DFT results

r²SCAN gives the Co2Y3(100) surface (Pnnm) (Y-terminated, with Co beneath) a displacement of surface yttrium atoms away from the middle of the slab of -0.33 Å. r²SCAN predicts that the Ca3MgO4(102) surface (Pmmm) (Ca3MgO4-terminated, with Ca3MgO4 beneath) has a displacement of surface calcium atoms away from the middle of the slab of 0.03 Å and a displacement of surface magnesium atoms away from the middle of the slab of -0.27 Å. r2SCAN+rVV10 predicts that the (101) surface of Sc4SbTe4 (C2/m) (ending in Sc4SbTe4 over Sc4SbTe4) has a displacement of surface antimony atoms away from the middle of the slab of 0.17 Å. r²SCAN gives the Ni4P4Ta5(100) surface (I4/m) (P-terminated, with Ta beneath) a displacement of surface phosphorus atoms away from the middle of the slab of -0.03 Å.